Computed values

[r²SCAN+rVV10] CdZnIn4Se4S4 (No. 81): ΔH_f = -0.75 eV per atom
[r²SCAN+rVV10] Zn4Be3H4Te5 (No. 1): ΔH_f = -0.34 eV per atom
[HSE06+D3] Mg7Ga8SnSe12S8 (No. 2): ΔH_f = -1.06 eV per atom
[r²SCAN+U] CuScTi11O24 (P21/m): ΔH_f = -3.20 eV per atom
[HSE06 hybrid DFT] LaYO2F2 (R3m): ΔH_f = -4.00 eV per atom
[r²SCAN+rVV10] Cs2HfO3 (No. 64): ΔH_f = -2.66 eV per atom
[r2SCAN meta-GGA] NaGdZn6V16O48 (No. 5): ΔH_f = -2.42 eV per atom
[r2SCAN meta-GGA] NaCu6O8 (No. 31): ΔH_f = -0.79 eV per atom
[r2SCAN meta-GGA] Ag9Au17Bi (No. 44): ΔH_f = -0.04 eV per atom
[r2SCAN meta-GGA] CrTi2O6 (Cmmm): ΔH_f = -2.91 eV per atom
[r²SCAN+rVV10] MgInAlAs2Te (No. 186): ΔH_f = -0.61 eV per atom
[r²SCAN+rVV10] SF6 (No. 164): ΔH_f = -1.96 eV per atom
[r2SCAN meta-GGA] Sc2Co3Ga (P63/mmc): ΔH_f = -0.42 eV per atom
[r2SCAN meta-GGA] Ni2Sn4Te (No. 166): ΔH_f = -0.09 eV per atom
[r²SCAN+rVV10] RbSr5Cr8P8 (No. 38): ΔH_f = -0.75 eV per atom
[r2SCAN meta-GGA] TlRh3O6 (Cmcm): ΔH_f = -0.87 eV per atom
[r2SCAN meta-GGA] Al4Si2C5 (No. 1): ΔH_f = -0.21 eV per atom
[r²SCAN+rVV10] CsNi25Sn5Te10 (No. 83): ΔH_f = -0.23 eV per atom
[r²SCAN+rVV10] Y2Cu2O2(OH)SeS (No. 166): ΔH_f = -2.08 eV per atom
[r²SCAN+rVV10] LiCd4Zn6InS12 (No. 10): ΔH_f = -0.89 eV per atom
[r²SCAN+rVV10] K4Ti9Sb6Te6 (R-3m): ΔH_f = -0.76 eV per atom
[r2SCAN meta-GGA] Pt7Ge (No. 225): ΔH_f = -0.12 eV per atom
[r²SCANh] Be7H4Te5 (No. 1): ΔH_f = -0.34 eV per atom
[r2SCAN meta-GGA] BaC2 (No. 152): ΔH_f = -0.09 eV per atom; vs observed: BaC2 (I4/mmm): formation enthalpy = -18 kcal/mol (298 K)
[r2SCAN meta-GGA] Ti2Re2Rh2AlSi2 (No. 139): ΔH_f = -0.79 eV per atom
[r2SCAN meta-GGA] Ca2Eu(BO3)2 (No. 15): ΔH_f = -3.10 eV per atom
[r2SCAN meta-GGA] Mg2TaN3 (No. 15): ΔH_f = -1.32 eV per atom
[r²SCAN+U+rVV10] CuCr2O6(OH)2 (No. 14): ΔH_f = -1.29 eV per atom
[r2SCAN meta-GGA] W2Pd (No. 12): ΔH_f = 0.03 eV per atom
[r²SCAN+rVV10] KBa3Cu3P3 (No. 160): ΔH_f = -0.72 eV per atom
[r2SCAN meta-GGA] YV7O19 (No. 186): ΔH_f = -2.61 eV per atom
[r²SCAN+U+rVV10] TlFe(BO3)(NO3) (No. 146): ΔH_f = -1.33 eV per atom